DFT results

Compound, Symmetry, Method, Result
Pd7Cu2, "C2/m, No. 12", r2SCAN, magnetic moment per atom 0.1 μB per atom
Mg2Rh4Ga3, C2/m, r2SCAN, maximum ρλ over the transport axes 45.5 ×10⁻¹⁶ Ω m²
C12H14Cl2I4N2Pb, "P2_1/c, No. 14", r²SCAN+rVV10, computed band gap Eg 2.5 eV
Ti2NbRh, "P4/mmm, No. 123", r2SCAN, magnitude of the Nb quadrupole coupling constant 50.9 MHz; Nb NQR frequency ν_NQR (highest line) 8.49 MHz; Vzz at the Rh nucleus -5.79 ×10²¹ V/m²; rhodium electric field gradient (EFG) asymmetry parameter 0.00